Within PBEsol+DMFT, a two-dimensional structure of Cl6Mg2Mn [C2/m] (layer count 1) is found to have a largest lasting moment of a d shell in the paramagnet of 4.868 μB and a largest instantaneous moment of a d shell of 4.881 μB. A neutral aluminum vacancy (V_Al) (site 1 of 6) in Al6NiRu3 [Amm2] (30-site supercell) was studied in PBEsol+DMFT, where its largest lasting moment of a d shell in the paramagnet equals 0.066 μB and its largest instantaneous moment of a d shell equals 1.386 μB. A (100) slab of Rh2ScSi [I4/mmm] (4.1 Å thick) was studied in PBEsol+DMFT, where its largest lasting moment of a d shell in the paramagnet equals 0.028 μB, its largest instantaneous moment of a d shell equals 1.159 μB and its mass enhancement of the quasiparticles equals 1.072. Within PBEsol+DMFT, the (100) surface of CaMn2NP [Cmcm] (5.3 Å film) is found to have a largest lasting moment of a d shell in the paramagnet of 3.550 μB and a largest instantaneous moment of a d shell of 3.723 μB. Zirconium incorporated on the yttrium sublattice (Zr_Y) in CFe2Ga2Y [P4/mmm] (substitution level 1/4) was studied in PBEsol+DMFT, where its largest lasting moment of a d shell in the paramagnet equals 0.471 μB and its largest instantaneous moment of a d shell equals 1.792 μB. Fe3Ni4Pt [Cmmm] was studied in PBEsol+DMFT, where its largest lasting moment of a d shell in the paramagnet equals 2.547 μB and its largest instantaneous moment of a d shell equals 2.774 μB. Within PBEsol+DMFT, the (100) surface of Rh2AgGa2 [P4/mbm] (3.5 Å film) is found to have a largest lasting moment of a d shell in the paramagnet of 0.064 μB, a largest instantaneous moment of a d shell of 1.148 μB and a mass enhancement of the quasiparticles of 1.095. Within PBEsol+DMFT, a (001) slab of MnO4Ti [P2/c] (7.3 Å thick) (remark: not the ground state) is found to have a largest lasting moment of a d shell in the paramagnet of 2.906 μB and a largest instantaneous moment of a d shell of 3.106 μB. Within PBEsol+DMFT, Ir6RhTi [Fm-3m] is found to have a largest lasting moment of a d shell in the paramagnet of 0.096 μB and a largest instantaneous moment of a d shell of 1.570 μB. Co2Ni3 [R-3m] was studied in PBEsol+DMFT, where its largest lasting moment of a d shell in the paramagnet equals 0.955 μB, its largest instantaneous moment of a d shell equals 1.663 μB and its mass enhancement of the quasiparticles equals 2.384. Within PBEsol+DMFT, FPRuSr [P4/nmm] is found to have a largest lasting moment of a d shell in the paramagnet of 0.000 μB, a largest instantaneous moment of a d shell of 1.416 μB and a mass enhancement of the quasiparticles of 1.092. Within PBEsol+DMFT, Magnéli phase O15Ti8 is found to have a largest lasting moment of a d shell in the paramagnet of 0.202 μB and a largest instantaneous moment of a d shell of 1.212 μB.